Simulation summary

Crystal & Space group & Case & Theory & Remark & Formation energy [eV] \\
\hline
Sc6Sn2O & Fm-3m & neutral Sn vacancy, 36-atom cell, from the pure elements & r2SCAN & - & 3.93 \\
Nb2Co12P7 & P-6 & neutral P-site vacancy (next to 7 Co and 2 Nb), 42-atom cell, μi = μi(pure element) & HSE06 & doubtful: it includes the strain energy of another functional's geometry & 3.00 \\
Cd4Zn4Se7Te & P3m1 & neutral Se-site vacancy (site 6 of 7), 48-atom cell, μi = μi(pure element) & r2SCAN+D3(BJ)-ATM & doubtful: it includes the strain energy of another functional's geometry & 3.84 \\
Hf5ZrN6 & R32 & neutral interstitial N, 48-atom cell, μi = μi(pure element) & HSE06 & doubtful: it includes the strain energy of another functional's geometry & 2.99 \\